Computed values

hybrid DFT (HSE06) gives La6In2Sb [P-62m] (remark: doubtful: it includes the strain energy of another functional's geometry) a ΔH$_{f}$ of -0.64 eV/atom. DFT (r2SCAN) predicts that Zr3O [P-31c] has a computed energy band gap of 0.00 eV. HISS predicts that neutral antisite Zr on the Te sublattice in a sheet of S4 Te1 Zr1 (36-atom cell) has a computed largest energy gap near the Fermi level of 2.232 eV and a computed occupied-unoccupied gap of 2.232 eV. r²SCAN+SOC gives a (110)-oriented surface of cubic Ag1 Cu1 La1 Y1 [F$\bar{4}$3m, cubic] (7.6 Å film) a DOS within ~0.2 eV of E$_{F}$ of 0.971 states/eV per atom. hybrid DFT (HSE06) gives orthorhombic Al1 Ga1 In1 Sb3 [Amm2, orthorhombic] a DOS within ~0.4 eV of E$_{F}$ of 0.274 states/eV per atom. hybrid DFT (HSE06) predicts that Ta substituting for Nb (4-fold site) in KNb3O8 [P21/m] (1 in 12) has a computed largest energy gap near the Fermi level of 4.058 eV and a computed occupied-unoccupied gap of 4.058 eV. Experimentally, undoped KNb3O8 (Cmcm) has an optical gap of 3.06 eV (solid-state synthesis, photocatalyst powder). DFT (r2SCAN) predicts that a (10$\bar{1}$0)-oriented surface of D019 Fe$_{3}$Ga (8.8 Å film) has a DOS within ~0.2 eV of E$_{F}$ of 0.676 states/eV per atom, a spin polarization near E$_{F}$ of -34.06 % and a highest spin magnetic moment among all atomic sites of 2.759 Bohr magnetons. hybrid DFT (HSE06) gives a (10$\bar{1}$0)-oriented surface of rhombohedral Co1 Pd1 Rh2 Sc4 [R$\bar{3}$m, rhombohedral] (6.5 Å film) (remark: doubtful: it includes the strain energy of another functional's geometry) a surface energy per unit area of 1.76 J m-2. DFT (r2SCAN) gives a neutral Na monovacancy (site 1 of 2) in rhombohedral Cl6 Na2 Pb1 Sr1 [R3, rhombohedral] (40-atom cell) an average outward displacement of the defect's nearest neighbors of 0.112 Å and a max. displacement of host atoms of 0.199 Å. mBEEF predicts that a (001)-oriented surface of monoclinic Au1 Ba1 Sc1 Te3 [P2$_{1}$/m, monoclinic] (9.6 Å film) has an E$_{vac}$ − E$_{CBM}$ of 3.93 eV. DFT (r2SCAN) gives orthorhombic Ga1 La5 Pd2 [Fmmm, orthorhombic] an a-axis lattice constant of 11.54 Å, a b of 11.54 Å and a c-axis lattice parameter of 13.67 Å. TM gives cubic F6 Hf1 V1 [Fm$\bar{3}$m, cubic] a highest spin magnetic moment among all atomic sites of 2.648 Bohr magnetons.